First-principles data

monoclinic ZrCl4 in No. 13 by HSE06 hybrid DFT -> theoretical bandgap 4.76 eV
tetragonal In3CuAs2Te2 in No. 115 by HSE06+D3 -> theoretical bandgap 0.67 eV
tetragonal MnCu2GeTe4 in No. 121 by r2SCAN meta-GGA -> theoretical bandgap 0.28 eV
Dy5Ni2Sb in I4/mcm by r2SCAN meta-GGA (remark: 4f levels left out) -> theoretical bandgap 0.00 eV
tetragonal Ga2CoFe5 in No. 115 by r2SCAN meta-GGA -> theoretical bandgap 0.00 eV
CaB2C4 in Amm2 by HSE06 hybrid DFT -> theoretical bandgap 0.33 eV
La3AlO6 in Cmc21 by r2SCAN+U -> theoretical bandgap 4.72 eV
hexagonal BaNaAs in No. 189 by r2SCAN meta-GGA -> theoretical bandgap 1.19 eV